Relaxed structures from a DFT study of a free-standing 1.09 nm thick (111) film of Al2Sc (Fd-3m); 9 atomic layers, both faces Al-terminated and cut 1.64 Å above the next Sc layer

They can include metastable forms, forms that only their symmetry keeps from distorting, and reference structures, such as a clean host or a free molecule. Many lattices were held, and may come from another functional.

A film (11 Al and 4 Sc atoms), relaxed in PBEsol:
15
Lattice="5.3436 0 0 2.6718 4.6277 0 0 0 23.7" pbc="T T F"
Al 5.344 1.519 7.523
Al 3.988 3.868 7.523
Al 6.7 3.868 7.523
Sc 2.672 1.543 8.977
Al 5.344 3.085 9.663
Sc 0 0 10.29
Al 2.672 0 11.85
Al 1.336 2.314 11.85
Al 4.008 2.314 11.85
Sc 0 0 13.41
Al 2.672 1.543 14.037
Sc 5.344 3.085 14.723
Al 1.316 0.76 16.177
Al 4.028 0.76 16.177
Al 2.672 3.108 16.177

A film (11 Al and 4 Sc atoms), relaxed in r2SCAN:
15
Lattice="5.3436 0 0 2.6718 4.6277 0 0 0 23.7" pbc="T T F"
Al 5.344 1.521 7.521
Al 3.989 3.867 7.521
Al 6.698 3.867 7.521
Sc 2.672 1.543 8.946
Al 5.344 3.085 9.66
Sc 0 0 10.279
Al 2.672 0 11.85
Al 1.336 2.314 11.85
Al 4.008 2.314 11.85
Sc 0 0 13.421
Al 2.672 1.543 14.04
Sc 5.344 3.085 14.754
Al 1.317 0.76 16.179
Al 4.026 0.76 16.179
Al 2.672 3.107 16.179
